## SiPN3 (space group No. 4)
HSE06 results
calculated least direct gap: 5.88 eV

## RuSi2 (space group No. 64)
DD-RSH-CAM with spin-orbit coupling results
calculated excess of the least direct gap over the band gap by DD-RSH-CAM: 0.09 eV

## Ba3Ag4Au4 (space group No. 71)
r2SCAN results
density: 9.11 g/cm³
energy above competing phases: 36 meV/atom
cohesive energy: 3.34 eV/atom
states at Fermi level: 0.31 per eV per atom

## Au7Hg (space group No. 225)
PBEsol results
shear modulus: 17 GPa
Young's modulus: 49 GPa

## Nb5Si3N (space group No. 193)
r2SCAN results
shear modulus: 129 GPa
Young's modulus: 323 GPa

## SrCuGe3 (space group No. 107), (100) facet
r2SCAN results
surface energy: 0.69 J/m²

## CaZr2Rh3 (space group P4/mmm)
r2SCAN results
bulk modulus: 114 GPa

## HfVW (space group No. 74), (110) facet
r2SCAN results
surface energy: 2.80 J/m²

## CuHgInTe3 (space group Cm), (111) surface
r²SCAN+rVV10 results
surface energy: 0.45 J/m²

## Zn2AlO2N (space group No. 36)
HSE06 results
volume: 11.3 Å³ per atom

## Sn2O3 (space group No. 148)
QSGW results
calculated band gap: 4.56 eV

## Nb2WMo (space group Fm-3m)
r2SCAN results
magnetic moment: 0.00 μB per atom

## SrLaNiRuO6 (space group Cm)
r2SCAN results
density: 6.64 g/cm³
energy above competing phases: -23 meV/atom
cohesive energy: 5.69 eV/atom

## Al17O21N3 (space group No. 1)
r2SCAN results
density: 3.70 g/cm³
energy above competing phases: 52 meV/atom
cohesive energy: 6.31 eV/atom

## AlSiSe3 (space group P-31m)
r2SCAN results
formation energy: -0.72 eV per atom

## orthorhombic YCrO3
r²SCAN+rVV10 results
volume: 10.8 Å³ per atom